crystal	space group	functional	result
NaErP2S6	P-31c, No. 163	r2SCAN+rVV10	D_calc 3.22 g/cm3; E_hull (compound itself excluded from the hull) 37 meV per atom
Ba3Cu4Sb4(40-1) surface	C2/m, No. 12	r²SCAN	WF 2.9 eV